Simulation summary

4H-SiC, point defect Feᵢ, 4H polytype, charge 0, spin 1, about C3v symmetry, nucleus: Si with 4 C at 1.84 to 1.88 Å, 3.67 Å from the atom with the most spin by PBEsol on HSE06 geometries (remark: the isotropic part lacks core polarization) → ²⁹Si Fermi contact term 6.84 MHz, ²⁹Si anisotropic HFCC A_aniso (A∥ = A_iso + 2A_aniso) -0.09 MHz
beta-Si3N4 in P63/m, Ge on Si's site next to O on N's site, charge 0, spin 1/2, on the N site with 3 Si at a mean 1.73 Å, about Cs symmetry, nucleus: Si with 4 N at 1.71 to 1.74 Å, 2.9 Å from the atom with the most spin, mean of 2 alike by DFT-HSE06 (remark: this charge is never the stable one; the isotropic part lacks core polarization) → ²⁹Si Fermi contact term 4.64 MHz, ²⁹Si anisotropic HFCC A_aniso (A∥ = A_iso + 2A_aniso) -0.44 MHz
Si, nearest-neighbor In_Si–Sn_Si pair, charge 0, spin 1/2, about C3v symmetry, nucleus: Si with 4 Si at 2.34 to 2.36 Å, 7.87 Å from the atom with the most spin, mean of 3 alike by PBEsol on HSE06 geometries (remark: the isotropic part lacks core polarization) → ²⁹Si Fermi contact term -4.72 MHz, ²⁹Si anisotropic HFCC A_aniso (A∥ = A_iso + 2A_aniso) -1.78 MHz
α-quartz SiO2 in P3221, interstitial H next to interstitial H, charge -1, spin 1/2, about C2 symmetry, nucleus: Si with 4 O at 1.58 to 1.63 Å, 2.71 Å from the atom with the most spin, mean of 2 alike by DFT-HSE06 (remark: this charge is never the stable one; the isotropic part lacks core polarization) → ²⁹Si Fermi contact term -2.05 MHz, ²⁹Si anisotropic HFCC A_aniso (A∥ = A_iso + 2A_aniso) -0.42 MHz